{"formula": "perovskite CaTiO3 with 1 Zn for Ti and 2 La for Ca in 8 formula units", "case": "lowest arrangement found, stress-free, space group P1, pseudocubic axes a ≤ b ≤ c", "xc": "PBEsol on r²SCAN+rVV10 geometries", "remark": "not checked against measurements", "mean Born effective charge of O along a [e]": -2.97, "mean Born effective charge of O along b [e]": -2.95, "mean Born effective charge of O along c [e]": -2.92}
{"formula": "(B_Mg)_2(V_Mg)_1 in rock-salt MgO, 16-f.u. cell", "case": "lowest arrangement found, stress-free, space group Fmm2, pseudocubic axes a ≤ b ≤ c", "xc": "PBEsol on r²SCAN+rVV10 geometries", "remark": "not checked against measurements", "mean Born effective charge of O along a [e]": -1.88, "mean Born effective charge of O along b [e]": -1.88, "mean Born effective charge of O along c [e]": -1.87}
{"formula": "B1 CaO with 1 substitutional Sr on the Ca sublattice per 16-formula-unit supercell", "case": "stress-free Im-3m cell, pseudocubic lattice parameters ordered a ≤ b ≤ c", "xc": "PBEsol on r²SCAN+rVV10 geometries", "remark": "not checked against measurements", "mean Born effective charge of O along a [e]": -2.36, "mean Born effective charge of O along b [e]": -2.36, "mean Born effective charge of O along c [e]": -2.36}